Simulation summary

compound & symmetry & case & method & remark & result \\
\hline
SmAu2Si2 & I4/mmm & - & SCAN+rVV10 & - & density of states within about 0.2 eV of the Fermi level 1.028 states/eV per atom; spin polarisation near the Fermi level 74.09 %; largest spin moment on one atom 5.371 μB \\
ZrNiGe & No. 129 & (100) surface plane, 13.3 Å film & vdW-DF3-opt2 & - & density of states within about 0.2 eV of the Fermi level 0.761 states/eV per atom \\
Ca$_{2}$LaCu & No. 99 & (110) surface plane, 7.6 Å film & r²SCAN+SOC & - & density of states within about 0.2 eV of the Fermi level 1.146 states/eV per atom \\
ordered Sc$_{2}$In$_{0.5}$Al$_{0.5}$ & No. 187 & (11$\bar{2}$0) surface plane, 7.4 Å film & hybrid DFT (HSE06) & - & density of states within about 0.2 eV of the Fermi level 0.768 states/eV per atom \\
Rh$_{4}$Zn$_{3}$Sb & No. 139 & (100) surface plane, 10.8 Å film & DFT (LDA) & - & density of states within about 0.2 eV of the Fermi level 0.464 states/eV per atom \\
ZrMo$_{2}$Se$_{4}$Te$_{2}$ & No. 8 & isolated sheet, 2 layers & HSE06+D3(BJ) & - & density of states within about 0.2 eV of the Fermi level 0.247 states/eV per atom \\
Zr$_{3}$Mn$_{2}$Au & No. 123 & (110) surface plane, 6.7 Å film & hybrid DFT (HSE06) & - & density of states within about 0.2 eV of the Fermi level 0.439 states/eV per atom; spin polarisation near the Fermi level -17.98 %; largest spin moment on one atom 3.661 μB \\
Au$_{3}$Ag$_{7}$ & No. 12 & - & HSE12s & doubtful & density of states within about 0.2 eV of the Fermi level 0.183 states/eV per atom \\
scandium arsenide & - & (001) thin film, about 14 Å thick, with Lu for the outermost Sc & hybrid DFT (HSE06) & - & density of states within about 0.2 eV of the Fermi level 0.074 states/eV per atom \\
Gd$_{2}$AgZn & No. 123 & (110) surface plane, 7.6 Å film & DFT-PBEsol & - & density of states within about 0.2 eV of the Fermi level 1.400 states/eV per atom; spin polarisation near the Fermi level -21.93 %; largest spin moment on one atom 7.104 μB \\
Zr$_{2}$ZnIn & - & (100) thin film, about 11 Å thick ({110} on the underlying tetragonal axes) & vdW-DF-cx & - & density of states within about 0.2 eV of the Fermi level 1.006 states/eV per atom \\
Nb8V2Mo & - & (100) film, about 8 Å thick (on the ordered crystal's own axes), with W for the outermost V & DFT-PBEsol & doubtful & density of states within about 0.2 eV of the Fermi level 0.984 states/eV per atom \\
Zr$_{2}$MoRh & No. 225 & (110) surface plane, 6.9 Å film & DFT (r2SCAN) & - & density of states within about 0.2 eV of the Fermi level 1.090 states/eV per atom \\
MgZr$_{4}$Rh$_{5}$ & No. 123 & (110) surface plane, 9.2 Å film & DFT-PBEsol & - & density of states within about 0.2 eV of the Fermi level 0.589 states/eV per atom \\
Fr$_{2}$WOCl$_{5}$ & No. 107 & (100) surface plane, 7.1 Å film & DFT (r2SCAN) & - & density of states within about 0.2 eV of the Fermi level 0.562 states/eV per atom \\
MgTiIrPt & I-4m2 & - & hybrid DFT (HSE06) & - & density of states within about 0.2 eV of the Fermi level 0.221 states/eV per atom; mean Fermi velocity 8.093 10⁵ m/s \\